DFT (r2SCAN) gives Te-doped Ag Σ5 (310)[001] symmetric tilt grain boundary (fcc) (areal solute density 1/1.07 nm⁻²) (remark: this method missed its lab check) a ΔE$_{seg}$ for the most stable segregation site, bulk Ag substitutional reference (negative = attractive) of -0.65 eV.